First-principles data

Q: What does r2SCAN+rVV10 give for triclinic Cs6SbTe5O11F7 (No. 2)?
A: The mean atomic volume is 21.4 Å^3/atom.

Task: estimate the r2SCAN result for tetragonal GaFeBSe4 (No. 82).
Answer: elastic shear modulus 25 GPa and Young's modulus E 65 GPa

Q: What does HSE06 give for rock salt lanthanum arsenide?
A: The calculated Eg is 0.00 eV.

Q: What does r2SCAN give for hexagonal MoZrC2 (No. 194)?
A: The net magnetic moment μ is 0.00 μB/atom.